Simulation summary

Task: estimate the PET-MAD-S 1.6 (machine-learned potential) result for Zr4CN3 (R-3m) (+4.5% [0001]/[1-100] shear strain) (remark: without LO-TO splitting).
Answer: ω_max(Γ) 577 cm⁻¹